[DFT-HSE06] alpha-alumina (space group R-3c), pair made of O-site C and Al-site Zn, charge 0, spin 1/2, about C1 symmetry, nucleus: C with 1 O at 1.57 Å and 3 Al at 1.94 to 2.04 Å, part of the defect and with the most spin (remark: this charge is never the stable one): A_iso(¹³C) = 65.6 MHz, b(¹³C) (where A∥ = a + 2b) = 71.2 MHz, spin density integrated over the atom's Voronoi cell = 0.685 electrons, PAW-sphere s spin population of the atom = 0.022 electrons, p-orbital spin population in the atom's PAW sphere = 0.381 electrons
[DFT-HSE06] Cu_In near the a-HfO₂/a-In₃GaZn₂O₈ interface, interface 2, depth 0.6 Å into a-In₃GaZn₂O₈, 6 oxygen neighbors (remark: one site in one model; shallow levels aren't counted; includes a wider rearrangement of the stack; a broken-symmetry spin state): stable charge state at the a-In₃GaZn₂O₈ VBM = 2 e, most stable charge state when EF lies at the CBM of a-In₃GaZn₂O₈ = -1 e
[RPBE ΔSCF on r2SCAN+rVV10 geometries] clean, distorted cubic TaN(100) surface, N atom (bonded to 2 N, and to Ta of the surface) of intact adsorbed benzotriazole, adsorbed at a surface density of 0.65 × 10¹⁴ per cm² (remark: its lab check passed, but had no case like this; the thin slab distorts; the surface is metastable, as it has a lower form; the slab is probably too thin, so it may be 0.4 eV off): N 1s BE (vs. EF, one-point calibration to experiment) = 399.16 eV, N 1s core-level shift with respect to the substrate line = 0.71 eV
[DFT-r2SCAN] indium gallium oxide (amorphous, 1 In per 2 Ga), Ga atom (bonded to 4 O; 3.23 Å from the defect) at interstitial H (charge -1; as H on metal; nearest metals Ga at 1.6 Å, Ga at 2.2 Å, Ga at 2.6 Å, In at 2.8 Å and Ga at 3.1 Å) (remark: such values missed their lab check; a learned potential made the glass; usually not the lowest form at this charge): C_Q (e²qQ/h) of ⁷¹Ga = 24.7 MHz, EFG tensor asymmetry = 0.69
[r2SCAN+rVV10] monoclinic P21/c Hf₀.₅Zr₀.₅O₂ co-doped with Ba (6.25%) and W (6.25%) on the cation sublattice, zero stress, one Hf₁₄Zr₁₄Ba₂W₂O₆₄ special quasirandom structure (SQS) (remark: not checked against measurements): mean high-frequency relative permittivity = 4.75
[rev-vdW-DF2] Al(C2H5)2Cp adsorbed on Al-terminated NiAl(100) (remark: an adsorbate's ring lies on the surface, and has nearly left its metal): shortest adsorbate-surface Al-Al bond length = 2.66 Å, smallest bond length between C of the adsorbate and Al of the surface = 2.03 Å, d_max(Al-C) within the adsorbate = 2.39 Å, longest carbon-carbon bond length in the adsorbate = 1.56 Å
[r2SCAN+rVV10//rev-vdW-DF2] H2 adsorbed on Ru(10-15) precovered with 3.0 tmm per nm², 1.35 nm² cell, tmm: trimethylenemethane (remark: the same calculation in rev-vdW-DF2 missed its lab check on clean surfaces; it may split as it lands; the search may have missed a lower arrangement of the layer): adsorption energy relative to that on the clean surface (positive = destabilized) = 0.33 eV
[r2SCAN on HSE06 geometries] magnesium oxide (MgO) (space group Fm-3m), pair made of O-site N and Mg-site Ti, charge -1, spin 1, about C2 symmetry, nucleus: O with 6 Mg at 2.06 to 2.14 Å, 4.71 Å from the atom with the most spin, mean of 2 alike: electric quadrupole interaction constant eQV_zz/h of O-17 = 0.45 MHz, spin density integrated over the atom's Voronoi cell = 0.002 electrons
[ωB97M-V//ωB97X-D3(BJ)] gaseous Pt(CO)3(NMe3), name: tricarbonyl(trimethylamine)platinum: energy of the relaxed cation relative to the cation at the neutral geometry = -0.85 eV
[DFT-HSE06] HfZrO4 (space group Pc), Mg on Hf's site next to W on Hf's site, polar orthorhombic phase, Hf and Zr in alternate (001) planes, charge +1, spin 1/2, about C1 symmetry, nucleus: O with 2 Hf at 2.02 to 2.20 Å and 1 Zr at 2.16 Å, 2.64 Å from the atom with the most spin: principal component of A(¹⁷O) with the smallest absolute value = -0.58 MHz, ¹⁷O principal hyperfine coupling constant (middle by magnitude) = -0.74 MHz, ¹⁷O A-tensor eigenvalue of largest magnitude = -29.3 MHz, core spin-polarisation contribution to A_iso(¹⁷O) = 7.91 MHz
[rev-vdW-DF2//r2SCAN+rVV10] (110) surface of germanium with every outermost atom terminated by a single hydrogen atom, etch step (*Ge)(*GeH)2Ge(OH) + H2O(g) → (*GeH)2Ge(OH)2 + *GeH (H2O breaking the Ge-Ge back bond), 1.36 nm² surface cell (remark: not checked against measurements): energy of adsorption before reaction (negative = favourable) = -0.35 eV, energy change on forming the product from the separated reactants = 0.31 eV
[r2SCAN+rVV10 on rescaled rev-vdW-DF2 geometries] subsurface interstitial Cl under the Si/Ti-terminated C54-TiSi2(131) surface, axes a < b < c, 1.4 Cl atoms/nm², most stable site 2.15 to 4.3 Å deep (remark: the same calculation in rev-vdW-DF2 missed its lab check on pure metals; a host atom moved far off its site; metastable, as a structure with a displaced host atom lies over 1 eV lower): absorption energy of chlorine with respect to gaseous HCl minus half a molecule of H₂ (negative values are exothermic) = 4.67 eV, energy relative to adsorbed Cl = 6.75 eV
[TASK] missing As atom near the Al₂O₃/GaAs(001) interface, As-terminated on the GaAs side, 0.7 Å deep in GaAs, interface 1, top As-terminated GaAs(001)/Al₂O₃ interface (remark: one site in one model; includes a wider rearrangement of the stack; the defect moves or rebonds away from this site; the same calculation in HSE06 missed its lab check): trap energy ET − EV for the 0/-1 transition, with respect to the GaAs valence band = 0.10 eV
[PBEsol on HSE06 geometries] α-quartz silica, pair made of Si-site Ga and interstitial K, charge +1, spin 1/2, about C1 symmetry, nucleus: O with 2 Si at 1.60 to 1.63 Å, 2.52 Å from the atom with the most spin (remark: HSE06, which gave the structure, may spread the hole too far): isotropic ¹⁷O HFCC = -11.2 MHz, A_dip(¹⁷O) (A∥ = A_iso + 2A_dip) = -16.2 MHz, electric quadrupole interaction constant eQV_zz/h of O-17 = -4.25 MHz, spin density integrated over the atom's Voronoi cell = 0.098 electrons
[DFT-HSE06] polar orthorhombic hafnium oxide (space group Pca2₁), pair made of Hf-site Si and Hf-site Ti, ground-state configuration in each charge state (remark: not checked against measurements): formation energy relative to the unstrained crystal at -1.5% hydrostatic volume strain, defect charge 0 = -121 meV, formation energy relative to the unstrained crystal at +1.5% hydrostatic volume strain, defect charge 0 = 88 meV, change in defect formation energy at -2% biaxial strain in the (001) plane for charge state 0 = -135 meV, change in defect formation energy at +2% biaxial strain in the (001) plane for charge state 0 = -171 meV, formation energy change ΔE_form of the defect in charge state 0 (uniaxial stress ∥ [100], -1% strain) = 96 meV, formation energy change ΔE_form of the defect in charge state 0 (uniaxial stress ∥ [100], +1% strain) = -126 meV
[HISS + one-dimensional multiphonon theory with HSE06 coupling] diamond cubic silicon (space group Fd-3m), pair made of a substitutional Sb atom and a Si self-interstitial, spin moment 0 μB at q = +1, 1 μB at q = 0, metastable structure at q = +1 and 0 (remark: from an extrapolated curve; other routes probably dominate; such values missed their lab check badly, and real capture can be far faster): electron capture cross-section σn at 300 K via direct multiphonon emission, defect charge q = +1 before capture = 6e-15 cm²
[B2GP-PLYP-D3(BJ)//ωB97X-D3(BJ)] gaseous WCl5(NCMe), name: (acetonitrile)pentachlorotungsten (remark: not checked against measurements; the ion may have a lower form): electron affinity E(optimized neutral) − E(optimized anion) = 2.92 eV
[r2SCAN ΔSCF] (010)-oriented monoclinic HfO₂ between (110)-oriented tungsten electrodes with an additional 5.6 oxygen atoms per square nanometre, W atom (bonded to 10 W at 2.57 to 3.20 Å and 2 Hf at 3.22 to 3.56 Å; 2.0 Å from the defect's centre; in the electrode's outer plane) at an O vacancy (1.9 Å into the monoclinic HfO2(010) from the electrode's outer plane) in a stack (remark: atoms' shifts narrowly missed their lab check; one small model of the interface): Fermi-level-referenced W 4f7/2 binding energy (calibrated with one measured line) = 30.63 eV, W 4f core-electron binding energy (CEBE) minus its mean inside the electrode without the defect = -0.47 eV
[DFT-r2SCAN] h-BN-like ZnO with 8.33% Sc and 4.17% compensating vacancies on the cation sublattice, constrained to be planar, zero stress, one Zn₄₂Sc₄O₄₈ special quasirandom structure (SQS) (remark: not checked against measurements): relative energy with respect to the wurtzite phase = 62.5 meV per formula unit
[RPBE//r2SCAN+rVV10] NH₂/H-terminated AlN(10-10), with one NH₂ per surface Al and one H per surface N, reaction N-H* + AlHMe2 → N-AlMe2* + H2 (first ligand exchange), 0.93 nm² surface cell (remark: not checked against measurements): ΔE_ads before reaction (negative if bound) = -0.69 eV, reaction energy ΔE, separated reactants → separated products = -1.18 eV, reaction energy from separated reactants to separated products, best site found = -1.10 eV, reaction energy to the adsorbed product state, referenced to the separated reactants, before desorption = -0.01 eV
[DFT-r2SCAN] amorphous phase of In-Ga-Zn-O with 10:1:1 cation stoichiometry, In atom (bonded to 6 O; to 5 O without the defect; 3.76 Å from the defect) at an O vacancy (charge +2; the missing O was bonded to 2 In and 2 Zn; nearest metals Zn at 2.2 Å, In at 2.3 Å, In at 2.5 Å, Zn at 2.5 Å and In at 3.4 Å) (remark: not checked against measurements; a learned potential made the glass; without the cell's charged background, about 0.2 eV higher per unit of positive charge; with the core hole its sign may differ): initial-state In 1s core-level binding energy shift relative to the In average in the defect-free film = 0.36 eV, In 1s binding energy shift in the initial-state approximation, relative to the same atom without the defect = -0.03 eV
[DFT-HSE06] baddeleyite (zirconia), pair made of Zr-site Sr and an O vacancy, charge -1, spin 1/2, on the O site with 3 Zr at a mean 2.09 Å, about C1 symmetry, nucleus: Zr with 6 O at 2.07 to 2.18 Å, with the most spin (remark: hardly checked against measurements for such a metal; the orbital term is left out, and may be large; the isotropic part lacks core polarization): ⁹¹Zr anisotropic hyperfine coupling constant b (A∥ = a + 2b) = -15.0 MHz
[LDA + Kubo-Greenwood on PBEsol geometries] Cu₂Al₃ (space group P-3m1), chemical (antisite) disorder, degree of long-range order η = 0.00, 1 for perfect order, 0 for a random alloy, no lattice vibrations, isotropic average (remark: not checked against measurements; the lattice partly rebuilt itself on relaxing; a cell changed shape, which a film might not allow; not fully relaxed): ρ0 = 50.2 μΩ·cm
[DFT-r2SCAN] amorphous In-Ga-Zn oxide (In:Ga:Zn = 1:3:6), O atom (bonded to 1 Ga and 3 Zn; 3.45 Å from the defect) at interstitial H (charge -1; as H on metal; nearest metals Zn at 1.7 Å, Ga at 1.7 Å, Zn at 2.5 Å, Zn at 2.9 Å and Zn at 3.1 Å) (remark: such values missed their lab check; a learned potential made the glass; usually not the lowest form at this charge): ¹⁷O quadrupole coupling C_Q (eQV_zz/h) = 2.67 MHz, EFG tensor asymmetry = 0.66